optB86b-vdW on r2SCAN geometries run on TaSi2 in P6222, Sb on Ta's site (remark: not checked against measurements) finished: defect formation energy of dissolved Sb, chemical potentials fixed by bulk Sb and bulk Ta = 5.71 eV
rev-vdW-DF2 run on hydroxylated monoclinic-phase ZrO2 (-111), bridging OH density 4.5 per nm², ordered monolayer of the silanetriol C18H40O3Si (O-H* + R-Si(OH)3 → O-Si(OH)2R* + H2O, R = octadecyl), 4.51 molecules per nm², 2 per cell (remark: the silanes aren't cross-linked; includes a rearrangement of the surface) finished: number of gauche dihedrals in the tail chains = 0 per cell, number of adsorbate–surface bonds averaged over the molecules = 2.5 per molecule, bond length ⟨r(Si_mol–O_surf)⟩ = 1.76 Å, bond length ⟨r(O_mol–Zr_surf)⟩ = 2.27 Å
HSE06 on r2SCAN geometries run on amorphous phase of In-Ga-Zn-O with 2:1:2 cation stoichiometry, O atom (bonded to 1 In and 2 Zn; 3.78 Å from the defect) at an O vacancy holding one H (charge -1; as H on metal; the missing O was bonded to 1 In, 1 Ga and 1 Zn; nearest metals Ga at 1.8 Å, Zn at 1.9 Å, Zn at 2.5 Å, In at 2.7 Å and Ga at 3.6 Å) (remark: such values missed their lab check; a learned potential made the glass; it may ionize in a larger cell; metals trap two of the electrons, and in HSE06 such forms are almost never as stable as charge +1) finished: ¹⁷O quadrupole coupling C_Q (eQV_zz/h) = 5.66 MHz
RPBE on rescaled r2SCAN geometries run on TaN in P-62m, No. 189, argon interstitial defect (Ar_i), under 1 bar of Ar, if no compound forms (remark: not checked against measurements; the small cell strains the interstitial, raising its energy) finished: log₁₀ solubility of Ar (Ar/host atomic ratio) at 100 °C = -188.0, log₁₀ solubility of Ar (Ar/host atomic ratio) at 400 °C = -107.7, log₁₀ solubility of Ar (Ar/host atomic ratio) at 800 °C = -70.5
rev-vdW-DF2 run on Al(CH3)3 on Al/Rh(211) at an Al precoverage of 5.6 atoms/nm², 1.07 nm² cell (remark: this method missed its lab check on clean surfaces; a pose with a barely broken bond is lower; an adsorbed state may be short-lived; it may split as it lands) finished: E_ads (negative if bound) = -1.46 eV, adsorption energy penalty vs. the clean surface (positive = weaker binding) = 0.88 eV
DFT-r2SCAN run on alpha-quartz SiO2, magnesium–phosphorus defect pair (Mg_Si–P_Si), net spin 1 μB at charge +2 and 0 μB at charge +1 (remark: it has rearranged away from the named sites; the spin is unsure; one charge would lose its carrier to a band; such energies were too low in their lab check) finished: E_em for electron capture at q = +2 (vertical, if radiative) = 5.27 eV, vertical photoionization energy for hole emission from charge state +2 = 1.34 eV
r2SCAN+rVV10 run on HfO2(-111) (monoclinic, hydroxylated, 2.3 terminal OH nm⁻² + 2.3 bridging OH nm⁻²), Ge atom (bonded to 4 Cl, and to 2 O of the surface) of intact adsorbed GeCl4, coverage 0.76 per nm² (remark: at best metastable, as a reacted form is lower) finished: length of the shortest germanium–chlorine bond = 2.22 Å, longest Ge–Cl bond length = 2.42 Å, minimum Ge–O bond distance to the substrate = 1.91 Å, maximum Ge–O bond distance to the substrate = 1.96 Å, Δz above the uppermost heavy atom of the adsorbate-free surface = 1.0 Å
HSE06 ΔSCF on r2SCAN geometries run on 4H-SiC, gallium–phosphorus defect pair (Ga_Si–P_C), 4H polytype, charge 0, on the C site with 4 Si at 1.89 Å and the Si site with 4 C at 1.89 to 1.90 Å, atom: Ga with 3 C at 1.96 to 1.97 Å and 1 P at 2.20 Å, part of the defect (remark: such values missed their lab check, which had only other elements) finished: ΔE_B(Ga 2p) relative to Ga_Si (q = -1) = 0.59 eV
harmonic transition-state theory on RPBE//rev-vdW-DF2 run on dissociation of adsorbed Si3H8 into adsorbed SiH3SiH2SiH2 and adsorbed H on the Si-terminated (011) surface of PtSi (b < a < c setting) precovered with 6.3 Cl per nm², 1.58 nm² cell (remark: the surface itself rearranges; the reactant is unbound in this method, so this means little) finished: decadic logarithm of the forward rate coefficient in s⁻¹ at 200 °C = -7.4, decadic logarithm of the forward rate coefficient in s⁻¹ at 300 °C = -4.3, decadic logarithm of the forward rate coefficient in s⁻¹ at 400 °C = -2.1
DFT-r2SCAN run on excess Sr atom in non-crystalline AlN, charge +2, Fermi level at mid-gap, mean over cells' lowest sites (remark: not checked against measurements; a learned potential made the glass; the glass settled further in some cells) finished: solution energy relative to bulk Sr = 0.23 eV, solution energy relative to a free Sr atom = -1.60 eV
ωB97M-V/SMD//B3LYP-D4 run on the second intermediate in the aqueous cleavage of the Si-O bond of Si(OSiH3)2F-OSiH3 (a cluster model of SiO2) by acid hydrolysis with H3O⁺, 3 further explicit waters, etchant at 1 mol/L, associative path; at this point: adduct finished: Wiberg bond index of the Si–O bond to the leaving group = 0.71, q_IAO(central Si) = 1.93 e, net atomic charge of the leaving O from IAO population analysis = -1.02 e
PBEsol ΔSCF on HSE06 geometries run on amorphous HfO2 on amorphous SiO2, O atom (bonded to 3 Hf at 1.97 to 2.09 Å; 3.8 Å from the defect's centre; 3.2 Å into the amorphous HfO2 from the other interface) at an O vacancy (charge +1; spin moment 1 μB; 5.5 Å into the amorphous HfO2 from the interface) in a stack (remark: atoms' shifts narrowly missed their lab check; one small model of the interface; the mean of any spin-split line) finished: O 1s chemical shift from the average binding energy in the bulk-like region of the amorphous HfO2 in the absence of the defect = -0.04 eV
LAK on r2SCAN geometries run on amorphous phase of In-Ga-Zn-O with 1:1:2 cation stoichiometry, H atom (neighbours Ga at 1.55 Å (which has 3 O), Zn at 2.01 Å (4 O); nearest O at 2.41 and 2.74 Å) at an O vacancy holding one H (charge 0; as H on metal; the missing O was bonded to 2 Ga and 1 Zn; nearest metals Ga at 1.5 Å, Zn at 2.0 Å, In at 3.0 Å, Zn at 3.2 Å and Zn at 3.3 Å) (remark: a learned potential made the glass; this form is never the stable one in HSE06) finished: atomic s spin population ρ_s in the PAW sphere = 0.004 electrons
B3LYP-D4/C-PCM run on the second transition state in the aqueous cleavage of the Sn-O bond of Sn(OH)3-OSn(OH)3 (a cluster model of SnO2) by H3PO4, 1 further explicit water, etchant at 1 mol/L, a path on which the metal first binds the new group; at this point: H transfer finished: Sn-O bond distance (bond to the leaving group) = 2.034 Å, magnitude of the imaginary vibrational frequency = 680 1/cm
DFT-r2SCAN run on Al substituting for Mo at the coincidence interface of tetragonal MoSi2(110) with bcc Ta(110), substituting on the most compressed Mo site, one solute atom per 1.06 nm², matched at 3:7 surface cells, rotated by 24.7°, Ta strained by 1.4% and -3.1% (remark: not checked against measurements; an idealized interface, with no sites tried inside the Ta) finished: energy of the segregated solute minus that of the solute on a substitutional site in bulk MoSi2 = -0.53 eV
DFT-r2SCAN run on interstitial H near the interface of amorphous Al2O3 on ZnO(11-20), 5.5 Å into the ZnO from interface 1, bonded to 1 O at charge +1, bonded to 3 Zn at charge -1, Fermi level at the VBM of ZnO, against H2 molecules (remark: one site in one model; not checked against measurements) finished: defect formation energy in charge state +1 = -0.66 eV, defect formation energy in charge state 0 = 2.35 eV, defect formation energy in charge state -1 = 3.53 eV
HISS run on tetragonal SrTiO3 in I4/mcm, No. 140, iridium-for-titanium substitution (Ir_Ti), net spin 1 μB at charge 0 and 0 μB at charge -1 (remark: depends on the cell's size; may include a distortion of the host itself; such barriers missed their lab check, and real ones can be far lower) finished: classical barrier for electron capture at charge state 0 (configuration-coordinate diagram) = 0.19 eV, ΔE_b for e⁻ capture (Marcus), initial charge state 0 = 0.18 eV, hole capture barrier from Marcus theory (initial charge state -1) = 0.58 eV
DFT-r2SCAN run on amorphous In-Ga oxide (In:Ga = 2:1), In atom (with a share of the trapped electrons; neighbours O at 2.19, 2.22, 2.26, 2.29 and 2.64 Å; nearest metal Ga at 2.66 Å; 1.75 Å from the defect) at an O vacancy (charge 0; the missing O was bonded to 1 In and 2 Ga; nearest metals In at 1.8 Å, Ga at 1.8 Å, Ga at 2.7 Å, Ga at 3.0 Å and In at 3.6 Å) (remark: not checked against measurements; a learned potential made the glass; the structure isn't a minimum in HSE06; it may ionize in a larger cell; with the core hole its sign may differ) finished: initial-state contribution to the In 1s binding energy shift from the average over In atoms in the defect-free film = 0.24 eV, initial-state contribution to the In 1s binding energy shift, referenced to the same atom with no defect present = 0.18 eV
HISS run on wurtzite BeO in P63mc, interstitial H, net spin 0 μB at charge +1 and 1 μB at charge 0, in a metastable form at charge +1 (remark: one charge is never the lowest (negative U); one vibration describes it poorly; the carrier changes its orbital on the way; from an extrapolated curve; such barriers missed their lab check, and real ones can be far lower) finished: classical barrier for electron capture at charge state +1 (configuration-coordinate diagram) = 0.01 eV
r2SCAN on HSE06 geometries run on β-Ga2O3, iron–zinc defect pair (Fe_Ga–Zn_Ga), charge +1, spin 3/2, on the Ga site with 4 O at a mean 1.84 Å and the Ga site with 6 O at a mean 2.00 Å, about C1 symmetry, nucleus: O with 1 Fe at 1.81 Å and 2 Ga at 1.93 to 2.07 Å, 1.81 Å from the atom with the most spin (remark: the ground state is unsure; in a test radical the isotropic part was over 25% off the all-electron value) finished: isotropic hyperfine interaction with the oxygen-17 nucleus = -8.80 MHz, axial component of the ¹⁷O hyperfine tensor, (A∥ − A_iso)/2 = 6.28 MHz
rev-vdW-DF2 run on Nb(110) (clean surface), ordered monolayer of the thiol C4H10S (R-SH → RS* + ½ H2, R = butyl), 3.72 molecules per nm², 2 per cell (remark: this kind of calculation missed its lab check; such changes were mostly too negative) finished: work function change upon coating = -1.91 eV
HISS run on O vacancy with one H inside, in amorphous InSbO (cation ratio In:Sb = 5:1) (remark: a learned potential made the glass; not checked against measurements; leaves out levels buried in the valence band; some of its traps are shallow in r2SCAN, and may ionise in a larger cell) finished: site-to-site standard deviation of the filled Kohn-Sham defect level, q = -1 = 0.33 eV
LAK with a full core hole on r2SCAN geometries run on amorphous Ga-Zn oxide (Ga:Zn = 5:1), O atom (neighbours Ga at 1.84 Å (which has 4 O), Ga at 1.89 Å (5 O), Zn at 2.02 Å (5 O)), defect-free, quenched sample 8, 1 eV broadening, energy scale calibrated to ZnO's measured peak (remark: such values missed their lab check; a learned potential made the glass) finished: oxygen K-edge XAS onset (0.25 Mb cross-section threshold) = 532.61 eV, absorption-weighted mean photon energy ⟨E⟩ at the O K edge from 528 to 548 eV = 538.47 eV, X-ray energy at which the O K-edge absorption has its only peak = 536.4 eV
PBEsol on rescaled r2SCAN geometries run on W in Im-3m, No. 229, freestanding 1.12 nm (110) film, 5 atomic layers, with 7 F atoms/nm² adsorbed in an ordered layer on the top face, 300 K, current along [001] (remark: not checked against measurements) finished: ballistic Landauer conductance per unit width at μ − E_F = -0.2 eV = 14.1 G₀/nm, ballistic Landauer conductance per unit width at μ − E_F = -0.1 eV = 14.1 G₀/nm, ballistic Landauer conductance per unit width at μ − E_F = +0.1 eV = 15.6 G₀/nm, ballistic Landauer conductance per unit width at μ − E_F = +0.2 eV = 16.9 G₀/nm
RPBE//rev-vdW-DF2 run on elementary step Ti(CH3)Cl3* → TiCl3* + CH3* on the Si-terminated C54-TiSi2(111) slab bearing 17.6 Ti per nm², 1.36 nm² cell finished: apparent activation energy relative to the gas-phase reactant = -2.94 eV
ωB97M-V/SMD//B3LYP-D4 with no outer waters run on [Pb(C4H3O6)(H2O)]⁻ in aqueous solution, distorted seesaw, singlet, ligand bound by 1 alcohol O, 1 alcohol OH and 1 carboxyl O, protonated at coordinated alcohol O; ligand, in any protonation state: L-tartrate finished: WBI(Pb–O_alcohol) = 0.52, Wiberg bond order of the Pb–O(carboxyl) bond = 0.28, WBI(Pb–OH), ligand alcohol = 0.21, WBI(Pb–OH₂) = 0.18
r2SCAN+rVV10//rev-vdW-DF2 run on reaction Ru(CH2CHCHCH2)(PhEt)* → Ru(CH2CHCCH2)(PhEt)* + H* on Ru(10-15) precovered with 1.2 PhEt per nm², 1.69 nm² cell, PhEt: ethylbenzene (remark: the same calculation in rev-vdW-DF2 missed its lab check on clean surfaces' barriers) finished: apparent activation energy relative to the gas-phase reactant = -4.80 eV
DFT-PBEsol run on wurtzite AlN co-doped with Sr (4.17% of cation sites) and Zr (4.17% of cation sites), stress-free, one quasi-random Al44Sr2Zr2N48 cell, uniform polarization reversal through the layered hexagonal structure (remark: not checked against measurements) finished: polarization reversal barrier = 199.6 meV per formula unit, E_reversed − E_initial (dopants fixed in place) = 11.9 meV per formula unit, P_s = ΔP/2 along the c axis = 126.9 μC/cm²
DFT-r2SCAN run on amorphous InGaO_x (In/Ga = 1/5), Ga atom (with a share of the trapped electrons; neighbours O at 1.88, 1.91 and 1.93 Å; nearest metal In at 2.66 Å; 1.38 Å from the defect) at an O vacancy (charge 0; the missing O was bonded to 1 In and 2 Ga; nearest metals Ga at 1.4 Å, In at 2.0 Å, Ga at 2.7 Å, Ga at 2.9 Å and Ga at 3.3 Å) (remark: a learned potential made the glass) finished: defect-induced increase in the s-electron population of the atom's sphere = 0.12
DFT-r2SCAN run on non-defective Si-O bond near the SiO2-on-GaN interface (polar faces), 1.4 Å into the amorphous SiO2 from interface 2, the N face, (000-1), of GaN against SiO2, total charge 0, reaction: Si-O + H2 → Si-H + H-O (remark: one path at one site in one model; the bonds that change differ from those named; may include a change elsewhere in the stack; not checked against measurements) finished: activation energy of the forward reaction = 3.01 eV, reverse reaction barrier = 1.29 eV, reaction energy, ΔE = 1.73 eV
r2SCAN+rVV10 run on supported Rh_2 cluster on bare IrO2(110), lowest heaped or upright form (remark: the thin slab distorts) finished: shortest Rh-Rh distance in the cluster = 2.24 Å, shortest bond length to surface O = 2.02 Å, Bader charge transfer from the cluster to the support (positive when the cluster loses electrons) = 0.76 e, total Hirshfeld spin moment of the cluster = 3.5 μB, binding energy of the cluster to the surface, relative to the free cluster in the same frozen geometry (positive if bound) = 2.81 eV
DFT-HSE06 run on Si dangling bond (backed by three O) with As in place of the Si near the interface of SiO2 on Si0.5Ge0.5(001) strained to Si, 3.2 Å into the amorphous SiO2 from interface 2 (remark: one site in one model; not checked against measurements) finished: passivation reaction energy (negative if exothermic) exchanging atoms with grey As and Si (Fermi level at mid-gap of Si0.5Ge0.5) = 1.77 eV